Simulation summary

formula  space group  case  theory  remark  result
amorphous oxide with a metal composition of In:Ga:Zn = 1:3:2  -  In atom (neighbours O at 2.05, 2.09, 2.10, 2.15 and 2.32 Å; nearest metal In at 3.20 Å; 4.94 Å from the defect) at an O vacancy (charge +1; the missing O was bonded to 2 Ga and 1 Zn; nearest metals Ga at 1.8 Å, Ga at 1.8 Å, Zn at 2.1 Å, Ga at 2.9 Å and Zn at 3.5 Å)  DFT-r2SCAN  a learned potential made the glass; this form is never the stable one in HSE06  net s spin on the atom (in its PAW sphere) 0.001 electrons; net p spin on the atom (in its PAW sphere) 0.001 electrons; net d spin on the atom (in its PAW sphere) 0.000 electrons
gas-phase reaction Zn(iPr-amd)(C2H5) → ZnH(iPr-amd) + C2H4  -  iPr-amd: N,N'-diisopropylacetamidinate  transition-state theory on ωB97M(2)//PBE0-D3(BJ) with Lindemann falloff  the same calculation in ωB97M-V missed its lab check on main-group rates  log10 of the rate constant in s⁻¹ (300 °C, in 100 Pa of N2) -5.1
one In atom on free-standing pristine monolayer 1T-SnS2  -  at the transition state for passing through  r2SCAN+rVV10  -  distance from the sheet's mid-plane 1.38 Å; Bader charge of In 1.30 e; Hirshfeld moment of In 0.00 μB; net spin moment 1 μB; shortest In-S distance 2.37 Å; deformation energy of the sheet 6.56 eV
amorphous SiO2 surface with an OH density of 4.1 nm⁻²  -  reaction O-H* + Si(OMe)4 → O-Si(OMe)3* + MeOH (first ligand exchange), A = 1.45 nm² per surface cell  rev-vdW-DF2//r2SCAN+rVV10  not checked against measurements; one patch of a glass that a learned potential made  adsorption energy before reaction (negative if bound) -1.22 eV; reaction energy (from the separated reactants to the separated products) -0.43 eV; reaction energy (from the separated reactants to the separated products, at the best site found) -0.85 eV; reaction energy (from the separated reactants to the adsorbed products, before desorption) -0.74 eV; desorption energy of the gaseous product 0.30 eV
Si(100)-(2×1):H with H–Si–Si–H dimers  -  C atom (in C7H10Ru; bonded to 3 H and C) of the adsorbed product of the step Si-H* + Ru(EtCp)(dmpd) → Si-Ru(EtCp)* + Hdmpd (dmpd = 2,4-dimethylpentadienyl), adsorbate coverage of 0.85 per nm²  r2SCAN ΔSCF on r2SCAN+rVV10 geometries  its lab check passed, but had no case like this; the product may have lower forms  core-level C 1s binding energy (from the vacuum level of the adsorbate-free surface, calibrated to one measured line) 289.70 eV
free-standing α-Al2O3(0001) thin film (corundum, R-3c, 8 cation layers)  -  indexing cell: 4.8 × 4.8 × 13.0 Å, surface substitution: 3 O by 2 N, substitutions per face: 1 per 20 Å² cell  one-shot HSE06 on r2SCAN+rVV10 orbitals and geometries  not checked against measurements; it may have no barrier to the lower form; only metastable  surface energy (mean of both faces, relative to the crystal and free NH3 and H2O at 0 K) 7.56 J/m2; energy relative to the bulk α (corundum, R-3c) phase and free NH3 and H2O at 0 K 1152.0 meV per cation; energy change from the bare film (per 3 O replaced by 2 N, taking up NH3 and giving off H2O, negative if favorable) 7.089 eV; change in ionisation energy from the bare film (from the bulk band edge, mean of both faces) 1.43 eV
amorphous InGaZnO4 surface with an OH density of 6.9 nm⁻²  -  reaction O-H* + Si2Cl6 → O-Si(SiCl3)Cl2* + HCl (first ligand exchange; SiCl3 = trichlorosilyl), A = 1.16 nm² per surface cell  r2SCAN+rVV10  this method missed its lab check on barriers; a barrierless path may exist; one patch of a glass that a learned potential made  transition-state energy (relative to the separated reactants) -0.95 eV; reverse barrier (from the adsorbed products) 0.35 eV
surface reaction CH2CC(O)CCHCHC* + O* ⟶ CHCC(O)CCHCHC* + OH* on the Ir(111) slab  -  -  harmonic transition-state theory on rev-vdW-DF2  this method missed its lab check on barriers; close to its periodic image, so may depend on the cell's size; a much lower path may exist  log10 of the forward rate constant in s⁻¹ (200 °C, per site at unit coverages) 0.6; log10 of the forward rate constant in s⁻¹ (300 °C, per site at unit coverages) 2.8; log10 of the forward rate constant in s⁻¹ (400 °C, per site at unit coverages) 4.4; log10 of the backward rate constant in s⁻¹ (300 °C, per site at unit coverages) 3.4
pristine Mo(110)  -  surface Mo atom (bonded to 10 Mo, and to Cl and Mo of the adsorbate; level with the adsorbate-free surface's top heavy atom; one of 2 alike) beside intact adsorbed MoCl5, adsorbate coverage of 0.89 per nm²  r2SCAN on r2SCAN+rVV10 geometries  may be in another magnetic state; at best metastable, as a reacted form is lower  Bader charge of Mo (ground state) 0.15 e; Bader charge of Mo (with the core hole, counting its charge) -0.31 e
KTaO3 (perovskite)  -  stress-free, space group Pm-3m, pseudocubic axes a ≤ b ≤ c  r2SCAN+rVV10  -  lattice constant a 3.982 Å; lattice constant b 3.982 Å; lattice constant c 3.982 Å; volume per formula unit 63.14 Å³
amorphous oxide with a metal composition of In:Ga:Zn = 1:2:1  -  O atom (bonded to 1 In and 2 Ga; 3.98 Å from the defect) at an O vacancy (charge 0; the missing O was bonded to 1 Ga and 3 Zn; nearest metals Zn at 1.5 Å, Zn at 1.6 Å, Zn at 1.6 Å, Ga at 2.7 Å and In at 3.5 Å)  DFT-r2SCAN  not checked against measurements; a learned potential made the glass; with the core hole its sign may differ  initial-state O 1s binding-energy shift (relative to its element's mean in the defect-free film) -0.11 eV; initial-state O 1s binding-energy shift (relative to the same atom without the defect) 0.09 eV
amorphous HfO2 surface with an OH density of 6.7 nm⁻²  -  reaction [C5H7O2]* + MoCl5 → Cl* + [C5H7O2]MoCl4* at a full inhibitor layer of acetylacetone (enol) (bound by Hacac + OH* → C5H7O2* + H2O; 3.3 per nm²), less one molecule per cell,, supercell area 1.19 nm², p_gas = 10 Pa  transition-state theory on rev-vdW-DF2//r2SCAN+rVV10  not checked against measurements; its electronic state is in doubt; one patch of a glass that a learned potential made; the product can fall back, so it assumes a further step that takes 1 s; with estimated vibrations  log10 of the net rate per site in s⁻¹, ignoring competing reactions (250 °C) -13.8; log10 of the net rate per site in s⁻¹, ignoring competing reactions (400 °C) -13.8; log10 of the net rate per site in s⁻¹, ignoring competing reactions (550 °C) -13.8
bare Ru(0001) surface  -  reaction [C2H3O2]* + Hf(NMe2)4 → NMe2* + [C2H3O2]Hf(NMe2)3* (Hf(NMe2)4 = tetrakis(dimethylamido)hafnium) at a full inhibitor layer of acetic acid (bound by AcOH → C2H3O2* + ½ H2; 7.6 per nm²), less one molecule per cell,, A = 1.57 nm² per cell  optB88-vdW//r2SCAN+rVV10  not checked against measurements  transition-state energy (relative to the separated reactants) 1.48 eV; activation barrier (from the adsorbed state) 2.27 eV
freestanding (-101)-oriented monoclinic ZrO2 (P21/c) thin film with a thickness of 5 cation layers  -  without adsorbed species  one-shot HSE06 on r2SCAN+rVV10 orbitals and geometries  not checked against measurements  surface energy (mean of both faces) 1.35 J/m2; energy relative to the bulk monoclinic (P21/c) phase 597.7 meV per cation
phosphosilicate glass with one P to eight Si (modelled as Si32P4O74)  -  reaction Si-O + HF → Si-F + H-O of one molecule with one Si-O bond, at one 1.63 Å bond picked for a low product, with the attacked Si bonded to 4 O, and the leaving O to 2 Si at an angle of 156° to the bond  transition-state theory on r2SCAN+rVV10  not checked against measurements; the glass is a bond-switching model; no tunnelling or back reaction  log10 of the prefactor in s⁻¹ (including the zero-point term, 25 °C) 13.8; log10 of the rate constant in s⁻¹ (once the molecule is beside the bond, 400 °C) 5.0; log10 of the rate per bond in s⁻¹ (in equilibrium with the gas at 1 bar, 400 °C) -2.4; log10 of the prefactor in s⁻¹ (including the zero-point term, 400 °C) 13.1; log10 of the rate constant in s⁻¹ (once the molecule is beside the bond, 900 °C) 8.2; log10 of the rate per bond in s⁻¹ (in equilibrium with the gas at 1 bar, 900 °C) 0.9
L12 Pt3Ga  Pm-3m  r2SCAN structure  LAK  the lattice has imaginary phonons at 295 K in one or more functionals  ballistic conductance per area (across the (001) plane) 0.691 ×10¹⁵ S/m²; ballistic conductance per area (across the (110) plane) 0.667 ×10¹⁵ S/m²; ballistic conductance per area (across the (111) plane) 0.685 ×10¹⁵ S/m²
Pt_6 on clean MgO(100)  -  unreacted adsorbed state  HSE06+D3(BJ)//r2SCAN+rVV10  the same calculation in r2SCAN+rVV10 missed its lab check; the flat form isn't level  energy of the heaped or upright form less the flat-lying form -1.80 eV
ZrO2:(Sc,V) in the polar Pca2₁ phase, on 9.38% and 9.38% of cation sites respectively  -  cell and ions relaxed to zero stress, single Zr26Sc3V3O64 SQS cell, single-domain state, 1 along the long axis, 3 along P measured from the fluorite phase  r2SCAN+rVV10  not checked against measurements  piezoelectric constant e31 -1.08 C/m²; piezoelectric constant e32 -1.14 C/m²; piezoelectric constant e15 -0.06 C/m²; piezoelectric constant e24 0.59 C/m²
AlCl on the Al-terminated (110) surface of Al3Ti  -  -  detailed balance with unit sticking on optB88-vdW//rev-vdW-DF2  the same calculation in rev-vdW-DF2 missed its lab check on binding energies  log10 of the desorption rate constant in s⁻¹ (200 °C) -4.7; log10 of the desorption rate constant in s⁻¹ (300 °C) -1.2; log10 of the desorption rate constant in s⁻¹ (400 °C) 1.2
Si–Ge bond-breaking step in the wet etching of SiGe (modeled by the Si(GeH3)(OH)2-GeH3 cluster) by aqueous HF with HCl  -  microsolvated by 3 additional H2O, c(preassociated etchant) = 1 mol/L, associative path  PBE0-D3(BJ)/SMD//B3LYP-D4  this method missed its lab check; in ωB97M-V/SMD it lies below a neighboring minimum, so is no barrier from that side  Gibbs energy of the third transition state relative to the separated reactants (2 H transfers, 25 °C) 54.8 kJ/mol
gas-phase ion-pair formation e⁻ + GaMe2(OPh) → GaMe2⁺ + OPh⁻ + e⁻  -  -  r2SCAN-D4//ωB97X-D3(BJ)  not checked against measurements  thermochemical threshold energy at 0 K 7.15 eV
clean TiN(100) slab  -  O atom (bonded to C, and to Ti of the surface) of intact adsorbed MeCHO, adsorbate coverage of 0.86 per nm²  RPBE ΔSCF on r2SCAN+rVV10 geometries  not checked against measurements  core-level O 1s binding-energy shift (relative to O bonded to C in gaseous MeCHO, after adding the adsorbate-free surface's work function) -5.33 eV
clean Si(001)-2×1  -  reaction PH3(g) → PH2* + H* (dissociative adsorption; PH2 goes to the Si atom and H to the Sn atom) at the two atoms of one dimer (bare Si and bare Sn), 2.36 nm² cell  r2SCAN+rVV10  not checked against measurements  adsorption energy before reaction (negative if bound) -1.43 eV; reaction energy (from the separated reactants to the product) -1.58 eV; reaction energy (from the separated reactants to the product, at the best site found) -1.70 eV
CoSi2  #225  isolated 0.61 nm thick (111) slab, 6 atomic planes, both surfaces ending in Si 0.77 Å above the adjacent Co plane as cut, ordered Cl overlayer adsorbed on the upper surface at a coverage of 8.2 atoms nm⁻²  RPBE on rescaled r2SCAN geometries  this method missed its lab check on elements' work functions  work function (mean of the top and bottom faces) 4.83 eV
gas-phase dissociation AgCl(CNMe)⁻ → AgCl⁻ + CNMe  -  CNMe: methyl isocyanide  ωB97M-V//ωB97X-D3(BJ)  not checked against measurements  dissociation energy at 0 K 0.69 eV
phosphorus-doped 2H-MoSe2 (P63/mmc) at a doping level of 6.7×10²⁰ atoms/cm³ (2.08% Se-site substitution)  -  layered bulk, neutral dopants in a periodic supercell, undoped r2SCAN+rVV10 lattice parameters, without SOC  TASK on r2SCAN+rVV10 geometries  the same calculation in HSE06 missed its lab check  calculated change in the band gap (undoped host with as many holes in jellium) 0.006 eV
ZnO  -  zinc vacancy defect next to a copper-on-zinc substitution (Vac_Zn–Cu_Zn), charge +1, spin 2, about C1 symmetry, nucleus: Zn with 4 O at 1.94 to 2.01 Å, 4.55 Å from the atom with the most spin  PBEsol on HSE06 geometries  the ground state is unsure; sensitive to the k-mesh  quadrupole coupling eQVzz/h of ⁶⁷Zn 11.1 MHz; net spin on the atom (in its Voronoi cell) 0.015 electrons
Si2N2O  #36  nitrogen vacancy defect next to antisite oxygen on the nitrogen sublattice (Vac_N–O_N), charge 0, atom: Si with 1 O at 1.63 Å, 2 N at 1.74 to 1.76 Å and 1 Si at 2.30 Å, 2.0 Å from the defect  PBEsol ΔSCF on r2SCAN geometries  such values missed their lab check; the frozen core may make Si's shifts 10 to 20% too large  core-level Si 2p binding-energy shift (relative to the perfect crystal) -0.90 eV
SiClF2* → SiF2* + Cl* on the Ni/Si-terminated NiSi(010) surface (lattice parameters b < a < c)  -  -  rev-vdW-DF2  not checked against measurements  reaction energy (each species adsorbed separately) -0.42 eV
aqueous wet-etch step in which water, with help from H3PO4, breaks the Si-O bond of the low-k OSG model Si(CH3)3-OSiH3  -  extra explicit H2O: 3, etchant: 1 mol/L, pathway: direct, no adduct  B3LYP-D4/C-PCM  this method missed its lab check  Gibbs energy rise at 25 °C (between the two points that set ωB97M-V's barrier) 106.1 kJ/mol
gas-phase dissociative ionization e⁻ + Rh(iPr-amd)(CO)2 → Rh(iPr-amd)(CO) + CO⁺ + 2 e⁻  -  iPr-amd: N,N'-diisopropylacetamidinato  ωB97M-V//ωB97X-D3(BJ)  not checked against measurements  thermochemical threshold energy at 0 K 16.26 eV
carbon outdiffusion at the palladium (111) surface  -  1.7 C atoms/nm², from the lowest-energy site at a depth of 2.15–4.3 Å to the lowest-energy site within 2.15 Å below the surface  rev-vdW-DF2  -  overall barrier (without zero-point energy) 1.45 eV; zero-point correction to the barrier 0 eV; rate prefactor (300 °C) 6.2e+12 s⁻¹